First-principles data

r²SCAN+rVV10 with HSE06 band edges gives an orthorhombic PbBi<sub>2</sub>S<sub>4</sub>(001)/tetragonal CuInSe<sub>2</sub>(110) heterostructure a valence offset (film less substrate) of -0.838 eV and a conduction offset (film less substrate) of -0.297 eV. r²SCAN+rVV10 with HSE06 band edges gives a monoclinic Cu<sub>2</sub>SiS<sub>3</sub>(010)/rhombohedral LaAlO<sub>3</sub>(11-20) heterostructure a valence offset (film less substrate) of 3.57 eV and a conduction offset (film less substrate) of 0.837 eV. r²SCAN+rVV10 with HSE06 band edges predicts that a tetragonal ZnGa<sub>2</sub>Se<sub>4</sub>(100)/tetragonal BaTiO<sub>3</sub>(100) heterostructure has a valence offset (film less substrate) of 0.0492 eV and a conduction offset (film less substrate) of -0.807 eV. r²SCAN+rVV10 with HSE06 band edges predicts that a cubic GaN(110)/cubic Si(110) heterostructure has a valence offset (film less substrate) of -1.88 eV and a conduction offset (film less substrate) of 0.00576 eV. In the lab, the interface of GaN with Si shows a valence band offset of 1.8 eV (in size) and a conduction band offset of 0.5 eV (in size). r²SCAN+rVV10 with HSE06 band edges gives Fm-3m Xe(100) on Imma SiB3(100), fit 2 a valence offset (film less substrate) of -2.70 eV and a conduction offset (film less substrate) of 2.08 eV. r²SCAN+rVV10 with HSE06 band edges predicts that a tetragonal SrO<sub>2</sub>(001)/tetragonal Ba<sub>2</sub>SnO<sub>4</sub>(001) heterostructure has a valence offset (film less substrate) of -0.805 eV and a conduction offset (film less substrate) of -0.522 eV. r²SCAN+rVV10 with HSE06 band edges predicts that an orthorhombic Si<sub>2</sub>CN<sub>4</sub>(100)/cubic PbTe(100) heterostructure, lattice match 2 has a valence offset (film less substrate) of -2.67 eV and a conduction offset (film less substrate) of 2.71 eV. r²SCAN+rVV10 with HSE06 band edges predicts that a tetragonal Cu<sub>2</sub>ZnSiTe<sub>4</sub>(001)/cubic AlSb(110) heterostructure has a valence offset (film less substrate) of 0.0964 eV and a conduction offset (film less substrate) of -0.579 eV. r²SCAN+rVV10 with HSE06 band edges predicts that a rhombohedral CrBr<sub>3</sub>(0001)/cubic Si(110) heterostructure has a valence offset (film less substrate) of -1.89 eV and a conduction offset (film less substrate) of -0.00423 eV. r²SCAN+rVV10 with HSE06 band edges gives a rhombohedral AgScO<sub>2</sub>(01-12)/cubic PbS(100) heterostructure a valence offset (film less substrate) of -1.60 eV and a conduction offset (film less substrate) of 1.48 eV. r²SCAN+rVV10 with HSE06 band edges predicts that a cubic SrZrO<sub>3</sub>(100)/cubic ScF<sub>3</sub>(100) heterostructure has a valence offset (film less substrate) of 2.90 eV and a conduction offset (film less substrate) of -1.04 eV. r²SCAN+rVV10 with HSE06 band edges gives a trigonal BaZnO<sub>2</sub>(10-10)/tetragonal NbO<sub>2</sub>(100) heterostructure a valence offset (film less substrate) of -2.33 eV and a conduction offset (film less substrate) of 0.129 eV. r²SCAN+rVV10 with HSE06 band edges predicts that an orthorhombic Sr<sub>3</sub>Sn<sub>2</sub>O<sub>7</sub>(100)/cubic PbTiO<sub>3</sub>(100) heterostructure has a valence offset (film less substrate) of -1.10 eV and a conduction offset (film less substrate) of 0.328 eV. r²SCAN+rVV10 with HSE06 band edges gives an orthorhombic AlTaO<sub>4</sub>(010)/rhombohedral B(10-11) heterostructure a valence offset (film less substrate) of -4.31 eV and a conduction offset (film less substrate) of -1.38 eV. r²SCAN+rVV10 with HSE06 band edges predicts that Fm-3m CaSe(100) on F-43m CdSe(110) has a valence offset (film less substrate) of -0.268 eV and a conduction offset (film less substrate) of 1.19 eV. r²SCAN+rVV10 with HSE06 band edges predicts that a hexagonal LaSeF(10-12)/rhombohedral Sb<sub>2</sub>Te<sub>3</sub>(0001) heterostructure, lattice match 2 has a valence offset (film less substrate) of -0.522 eV and a conduction offset (film less substrate) of 1.71 eV. r²SCAN+rVV10 with HSE06 band edges predicts that F-43m GaSb(110) on I-42m Cu2CdSnTe4(001), fit 2 has a valence offset (film less substrate) of -0.172 eV and a conduction offset (film less substrate) of -0.0699 eV. r²SCAN+rVV10 with HSE06 band edges predicts that Fd-3m ZnGa2O4(110) on Fddd SrN6(011) has a valence offset (film less substrate) of -0.458 eV and a conduction offset (film less substrate) of -0.953 eV. r²SCAN+rVV10 with HSE06 band edges gives an orthorhombic Mg<sub>2</sub>PN<sub>3</sub>(100)/tetragonal CuGaTe<sub>2</sub>(110) heterostructure a valence offset (film less substrate) of -0.383 eV and a conduction offset (film less substrate) of 3.57 eV. r²SCAN+rVV10 with HSE06 band edges gives R-3m Sb2Te2Se(0001) on Fm-3m ZrO2(111) a valence offset (film less substrate) of 3.19 eV and a conduction offset (film less substrate) of -1.60 eV. r²SCAN+rVV10 with HSE06 band edges predicts that P63/mmc Sc2O2S(0001) on Pmn21 Cu2CdGeS4(110) has a valence offset (film less substrate) of -0.791 eV and a conduction offset (film less substrate) of 0.754 eV. r²SCAN+rVV10 with HSE06 band edges predicts that P63mc ZnO(11-20) on Pnna BiNbO4(010) has a valence offset (film less substrate) of 0.501 eV and a conduction offset (film less substrate) of -1.12 eV. r²SCAN+rVV10 with HSE06 band edges gives an orthorhombic K<sub>2</sub>PtS<sub>2</sub>(011)/trigonal Te(10-10) heterostructure, lattice match 2 a valence offset (film less substrate) of -0.209 eV and a conduction offset (film less substrate) of 1.78 eV. r²SCAN+rVV10 with HSE06 band edges predicts that a cubic TiPtGe(100)/tetragonal ZnGa<sub>2</sub>Te<sub>4</sub>(001) heterostructure, lattice match 2 has a valence offset (film less substrate) of 0.571 eV and a conduction offset (film less substrate) of 0.537 eV.